Calculations on the isolated neutral Te–Re diatomic system (lowest electronic state found, relative to the separated-atom limit) with scalar-relativistic LDA (remark: not checked against measurements; lacks spin-orbit coupling, which matters here) yield an interaction potential at an internuclear distance of 1.8 Å of 5.181 eV, an interaction potential at an internuclear distance of 2 Å of -1.022 eV, an interaction potential at an internuclear distance of 2.2 Å of -3.314 eV and an interaction potential at an internuclear distance of 2.4 Å of -3.831 eV.
Calculations on the isolated neutral Kr–Bi diatomic system (lowest electronic state found, relative to the separated-atom limit) with scalar-relativistic MP2 (remark: not checked against measurements) yield an interaction potential at an internuclear distance of 1 Å of 281.6 eV.
With scalar-relativistic r2SCAN, we obtain for the isolated neutral C–Bi diatomic system (lowest electronic state found, relative to the separated-atom limit) (remark: not checked against measurements; lacks spin-orbit coupling, which matters here) an interaction potential at an internuclear distance of 0.8 Å of 170.1 eV, an interaction potential at an internuclear distance of 0.9 Å of 106.6 eV, an interaction potential at an internuclear distance of 1 Å of 67.53 eV, an interaction potential at an internuclear distance of 1.1 Å of 42.46 eV, an interaction potential at an internuclear distance of 1.2 Å of 25.91 eV and an interaction potential at an internuclear distance of 1.3 Å of 14.91 eV.
With scalar-relativistic MP2, we obtain for the isolated neutral Ge–Ir diatomic system (lowest electronic state found, relative to the separated-atom limit) (remark: not checked against measurements; lacks spin-orbit coupling, which matters here) an interaction potential at an internuclear distance of 1.6 Å of 5.275 eV, an interaction potential at an internuclear distance of 1.8 Å of -1.857 eV and an interaction potential at an internuclear distance of 2 Å of -4.629 eV.
With scalar-relativistic ωB97M-V, we obtain for the isolated neutral V–Sr diatomic system (lowest electronic state found, relative to the separated-atom limit) (remark: not checked against measurements) an interaction potential at an internuclear distance of 2 Å of 2.239 eV, an interaction potential at an internuclear distance of 2.2 Å of 1.116 eV, an interaction potential at an internuclear distance of 2.4 Å of 0.601 eV and an interaction potential at an internuclear distance of 2.6 Å of 0.412 eV.
Calculations on the isolated neutral Ar–Rh diatomic system (lowest electronic state found, relative to the separated-atom limit) with scalar-relativistic LDA (remark: not checked against measurements) yield an interaction potential at an internuclear distance of 1.2 Å of 43.57 eV, an interaction potential at an internuclear distance of 1.3 Å of 27.77 eV, an interaction potential at an internuclear distance of 1.4 Å of 17.51 eV, an interaction potential at an internuclear distance of 1.5 Å of 10.81 eV, an interaction potential at an internuclear distance of 1.6 Å of 6.452 eV and an interaction potential at an internuclear distance of 1.8 Å of 1.696 eV.
With scalar-relativistic LDA, we obtain for the isolated neutral K–Fe diatomic system (lowest electronic state found, relative to the separated-atom limit) (remark: not checked against measurements) an interaction potential at an internuclear distance of 1.8 Å of 0.659 eV, an interaction potential at an internuclear distance of 2 Å of -0.306 eV, an interaction potential at an internuclear distance of 2.2 Å of -0.806 eV and an interaction potential at an internuclear distance of 2.4 Å of -1.117 eV.
Calculations on the isolated neutral Br–Sn diatomic system (lowest electronic state found, relative to the separated-atom limit) with scalar-relativistic r2SCAN (remark: not checked against measurements) yield an interaction potential at an internuclear distance of 1.3 Å of 57.55 eV, an interaction potential at an internuclear distance of 1.4 Å of 37.98 eV, an interaction potential at an internuclear distance of 1.5 Å of 24.53 eV, an interaction potential at an internuclear distance of 1.6 Å of 15.22 eV, an interaction potential at an internuclear distance of 1.8 Å of 4.342 eV and an interaction potential at an internuclear distance of 2 Å of -0.683 eV.
Calculations on the isolated neutral He–Si diatomic system (lowest electronic state found, relative to the separated-atom limit) with scalar-relativistic ωB97M-V (remark: not checked against measurements) yield an interaction potential at an internuclear distance of 0.05 Å of 5836.2 eV, an interaction potential at an internuclear distance of 0.07 Å of 3752.5 eV, an interaction potential at an internuclear distance of 0.1 Å of 2258.5 eV, an interaction potential at an internuclear distance of 0.125 Å of 1596.0 eV, an interaction potential at an internuclear distance of 0.15 Å of 1178.3 eV and an interaction potential at an internuclear distance of 0.2 Å of 705.9 eV.
With scalar-relativistic MP2, we obtain for an isolated pair of neutral P and Ca atoms (lowest electronic state found, relative to the separate atoms) (remark: not checked against measurements) an interaction potential at an internuclear distance of 1.6 Å of 7.493 eV, an interaction potential at an internuclear distance of 1.8 Å of 3.088 eV, an interaction potential at an internuclear distance of 2 Å of 0.964 eV and an interaction potential at an internuclear distance of 2.2 Å of -0.128 eV.
With scalar-relativistic LDA, we obtain for the isolated neutral He–In diatomic system (lowest electronic state found, relative to the separated-atom limit) (remark: not checked against measurements) an interaction potential at an internuclear distance of 0.7 Å of 82.10 eV, an interaction potential at an internuclear distance of 0.8 Å of 52.49 eV, an interaction potential at an internuclear distance of 0.9 Å of 33.81 eV, an interaction potential at an internuclear distance of 1 Å of 21.86 eV, an interaction potential at an internuclear distance of 1.1 Å of 14.23 eV and an interaction potential at an internuclear distance of 1.2 Å of 9.355 eV.
With scalar-relativistic CCSD(T), we obtain for the isolated neutral F–Xe diatomic system (lowest electronic state found, relative to the separated-atom limit) (remark: not checked against measurements) an interaction potential at an internuclear distance of 0.5 Å of 953.5 eV, an interaction potential at an internuclear distance of 0.6 Å of 548.3 eV, an interaction potential at an internuclear distance of 0.7 Å of 337.3 eV, an interaction potential at an internuclear distance of 0.8 Å of 213.0 eV, an interaction potential at an internuclear distance of 0.9 Å of 131.9 eV and an interaction potential at an internuclear distance of 1 Å of 80.38 eV.
Calculations on the isolated neutral Be–Na diatomic system (lowest electronic state found, relative to the separated-atom limit) with scalar-relativistic r2SCAN (remark: not checked against measurements) yield an interaction potential at an internuclear distance of 0.05 Å of 9150.1 eV, an interaction potential at an internuclear distance of 0.07 Å of 5873.7 eV, an interaction potential at an internuclear distance of 0.1 Å of 3532.8 eV, an interaction potential at an internuclear distance of 0.125 Å of 2494.3 eV, an interaction potential at an internuclear distance of 0.15 Å of 1836.6 eV and an interaction potential at an internuclear distance of 0.2 Å of 1088.5 eV.
With scalar-relativistic PBE0, we obtain for an isolated pair of neutral Na atoms (lowest electronic state found, relative to the separate atoms) (remark: not checked against measurements) an interaction potential at an internuclear distance of 1.4 Å of 5.810 eV, an interaction potential at an internuclear distance of 1.5 Å of 3.976 eV, an interaction potential at an internuclear distance of 1.6 Å of 2.774 eV, an interaction potential at an internuclear distance of 1.8 Å of 1.357 eV, an interaction potential at an internuclear distance of 2 Å of 0.558 eV and an interaction potential at an internuclear distance of 2.2 Å of 0.045 eV.
With scalar-relativistic CCSD(T), we obtain for the isolated neutral Ni–Sr diatomic system (lowest electronic state found, relative to the separated-atom limit) (remark: not checked against measurements) an interaction potential at an internuclear distance of 0.35 Å of 4690.9 eV, an interaction potential at an internuclear distance of 0.4 Å of 3261.1 eV, an interaction potential at an internuclear distance of 0.45 Å of 2342.8 eV, an interaction potential at an internuclear distance of 0.5 Å of 1707.2 eV, an interaction potential at an internuclear distance of 0.6 Å of 961.7 eV and an interaction potential at an internuclear distance of 0.7 Å of 540.6 eV.
Calculations on the isolated neutral Li–Hf diatomic system (lowest electronic state found, relative to the separated-atom limit) with scalar-relativistic PBE0 (remark: not checked against measurements) yield an interaction potential at an internuclear distance of 0.125 Å of 9116.6 eV, an interaction potential at an internuclear distance of 0.15 Å of 6517.4 eV, an interaction potential at an internuclear distance of 0.2 Å of 3608.3 eV, an interaction potential at an internuclear distance of 0.25 Å of 2180.0 eV, an interaction potential at an internuclear distance of 0.3 Å of 1415.5 eV and an interaction potential at an internuclear distance of 0.35 Å of 966.2 eV.
Calculations on the isolated neutral Ne–Au diatomic system (lowest electronic state found, relative to the separated-atom limit) with scalar-relativistic ωB97M-V (remark: not checked against measurements) yield an interaction potential at an internuclear distance of 0.25 Å of 7582.5 eV, an interaction potential at an internuclear distance of 0.3 Å of 4856.5 eV, an interaction potential at an internuclear distance of 0.35 Å of 3261.3 eV, an interaction potential at an internuclear distance of 0.4 Å of 2280.0 eV, an interaction potential at an internuclear distance of 0.45 Å of 1636.4 eV and an interaction potential at an internuclear distance of 0.5 Å of 1193.1 eV.
With scalar-relativistic MP2, we obtain for the isolated neutral Ar–Cr diatomic system (lowest electronic state found, relative to the separated-atom limit) (remark: not checked against measurements) an interaction potential at an internuclear distance of 1.1 Å of 51.00 eV, an interaction potential at an internuclear distance of 1.2 Å of 34.56 eV, an interaction potential at an internuclear distance of 1.3 Å of 23.56 eV, an interaction potential at an internuclear distance of 1.4 Å of 16.69 eV, an interaction potential at an internuclear distance of 1.6 Å of 8.069 eV and an interaction potential at an internuclear distance of 1.8 Å of 3.762 eV.
With scalar-relativistic MP2, we obtain for the isolated neutral Rh–In diatomic system (lowest electronic state found, relative to the separated-atom limit) (remark: not checked against measurements) an interaction potential at an internuclear distance of 1.5 Å of 24.98 eV, an interaction potential at an internuclear distance of 1.6 Å of 14.48 eV, an interaction potential at an internuclear distance of 1.8 Å of 3.176 eV, an interaction potential at an internuclear distance of 2 Å of -1.431 eV and an interaction potential at an internuclear distance of 2.2 Å of -2.161 eV.
With scalar-relativistic ωB97M-V, we obtain for the isolated neutral V–Ir diatomic system (lowest electronic state found, relative to the separated-atom limit) (remark: not checked against measurements) an interaction potential at an internuclear distance of 0.7 Å of 690.2 eV, an interaction potential at an internuclear distance of 0.8 Å of 390.0 eV and an interaction potential at an internuclear distance of 0.9 Å of 226.0 eV.
Calculations on an isolated pair of neutral Ne and Cs atoms (lowest electronic state found, relative to the separate atoms) with scalar-relativistic LDA (remark: not checked against measurements) yield an interaction potential at an internuclear distance of 1.2 Å of 40.83 eV, an interaction potential at an internuclear distance of 1.3 Å of 28.40 eV, an interaction potential at an internuclear distance of 1.4 Å of 20.12 eV, an interaction potential at an internuclear distance of 1.5 Å of 14.35 eV, an interaction potential at an internuclear distance of 1.6 Å of 10.19 eV and an interaction potential at an internuclear distance of 1.8 Å of 4.990 eV.
Calculations on the isolated neutral He–Cr diatomic system (lowest electronic state found, relative to the separated-atom limit) with scalar-relativistic r2SCAN (remark: not checked against measurements) yield an interaction potential at an internuclear distance of 2 Å of 0.377 eV, an interaction potential at an internuclear distance of 2.2 Å of 0.243 eV, an interaction potential at an internuclear distance of 2.4 Å of 0.159 eV, an interaction potential at an internuclear distance of 2.6 Å of 0.103 eV and an interaction potential at an internuclear distance of 2.8 Å of 0.066 eV.
Calculations on the isolated neutral Mn–Au diatomic system (lowest electronic state found, relative to the separated-atom limit) with scalar-relativistic CCSD(T) (remark: not checked against measurements) yield an interaction potential at an internuclear distance of 1.3 Å of 44.05 eV, an interaction potential at an internuclear distance of 1.4 Å of 28.89 eV, an interaction potential at an internuclear distance of 1.5 Å of 18.93 eV, an interaction potential at an internuclear distance of 1.6 Å of 11.62 eV, an interaction potential at an internuclear distance of 1.8 Å of 3.539 eV and an interaction potential at an internuclear distance of 2 Å of 0.001 eV.
With scalar-relativistic ωB97M-V, we obtain for the isolated neutral Cl–Zn diatomic system (lowest electronic state found, relative to the separated-atom limit) (remark: not checked against measurements) an interaction potential at an internuclear distance of 0.2 Å of 9614.5 eV, an interaction potential at an internuclear distance of 0.25 Å of 5980.7 eV, an interaction potential at an internuclear distance of 0.3 Å of 3857.3 eV, an interaction potential at an internuclear distance of 0.35 Å of 2592.8 eV, an interaction potential at an internuclear distance of 0.4 Å of 1819.3 eV and an interaction potential at an internuclear distance of 0.45 Å of 1326.9 eV.
With scalar-relativistic LDA, we obtain for the isolated neutral Na–P diatomic system (lowest electronic state found, relative to the separated-atom limit) (remark: not checked against measurements) an interaction potential at an internuclear distance of 0.35 Å of 1083.5 eV, an interaction potential at an internuclear distance of 0.4 Å of 789.0 eV, an interaction potential at an internuclear distance of 0.45 Å of 599.5 eV, an interaction potential at an internuclear distance of 0.5 Å of 471.1 eV, an interaction potential at an internuclear distance of 0.6 Å of 275.1 eV and an interaction potential at an internuclear distance of 0.7 Å of 158.5 eV.
Calculations on the isolated neutral Ne–In diatomic system (lowest electronic state found, relative to the separated-atom limit) with scalar-relativistic r2SCAN (remark: not checked against measurements) yield an interaction potential at an internuclear distance of 0.5 Å of 973.0 eV, an interaction potential at an internuclear distance of 0.6 Å of 549.5 eV, an interaction potential at an internuclear distance of 0.7 Å of 329.2 eV, an interaction potential at an internuclear distance of 0.8 Å of 207.7 eV, an interaction potential at an internuclear distance of 0.9 Å of 135.5 eV and an interaction potential at an internuclear distance of 1 Å of 88.18 eV.
With scalar-relativistic LDA, we obtain for an isolated pair of neutral C and Kr atoms (lowest electronic state found, relative to the separate atoms) (remark: not checked against measurements) an interaction potential at an internuclear distance of 1.5 Å of 3.262 eV, an interaction potential at an internuclear distance of 1.6 Å of 1.777 eV, an interaction potential at an internuclear distance of 1.8 Å of 0.254 eV, an interaction potential at an internuclear distance of 2 Å of -0.326 eV, an interaction potential at an internuclear distance of 2.2 Å of -0.493 eV and an interaction potential at an internuclear distance of 2.4 Å of -0.478 eV.
Calculations on the isolated neutral Cd–Cs diatomic system (lowest electronic state found, relative to the separated-atom limit) with scalar-relativistic MP2 (remark: not checked against measurements) yield an interaction potential at an internuclear distance of 1 Å of 303.5 eV, an interaction potential at an internuclear distance of 1.1 Å of 195.2 eV, an interaction potential at an internuclear distance of 1.2 Å of 128.3 eV, an interaction potential at an internuclear distance of 1.3 Å of 86.27 eV, an interaction potential at an internuclear distance of 1.4 Å of 59.23 eV and an interaction potential at an internuclear distance of 1.5 Å of 41.36 eV.
Calculations on the isolated neutral N–Ar diatomic system (lowest electronic state found, relative to the separated-atom limit) with scalar-relativistic ωB97M-V (remark: not checked against measurements) yield an interaction potential at an internuclear distance of 0.8 Å of 75.14 eV, an interaction potential at an internuclear distance of 0.9 Å of 43.74 eV, an interaction potential at an internuclear distance of 1 Å of 25.96 eV, an interaction potential at an internuclear distance of 1.1 Å of 15.93 eV, an interaction potential at an internuclear distance of 1.2 Å of 10.27 eV and an interaction potential at an internuclear distance of 1.3 Å of 7.050 eV.
Calculations on the isolated neutral Cr–Ga diatomic system (lowest electronic state found, relative to the separated-atom limit) with scalar-relativistic LDA (remark: not checked against measurements) yield an interaction potential at an internuclear distance of 0.25 Å of 7975.4 eV, an interaction potential at an internuclear distance of 0.3 Å of 5166.1 eV, an interaction potential at an internuclear distance of 0.35 Å of 3539.3 eV, an interaction potential at an internuclear distance of 0.4 Å of 2492.9 eV, an interaction potential at an internuclear distance of 0.45 Å of 1720.3 eV and an interaction potential at an internuclear distance of 0.5 Å of 1211.5 eV.
With scalar-relativistic Hartree-Fock, we obtain for the isolated neutral F–Cr diatomic system (lowest electronic state found, relative to the separated-atom limit) (remark: not checked against measurements) an interaction potential at an internuclear distance of 1.5 Å of -1.473 eV.
Calculations on the isolated neutral Mo–Ru diatomic system (lowest electronic state found, relative to the separated-atom limit) with scalar-relativistic PBE0 (remark: not checked against measurements) yield an interaction potential at an internuclear distance of 0.3 Å of 10909.3 eV, an interaction potential at an internuclear distance of 0.35 Å of 7462.3 eV, an interaction potential at an internuclear distance of 0.4 Å of 5233.2 eV, an interaction potential at an internuclear distance of 0.45 Å of 3676.3 eV, an interaction potential at an internuclear distance of 0.5 Å of 2665.3 eV and an interaction potential at an internuclear distance of 0.6 Å of 1511.1 eV.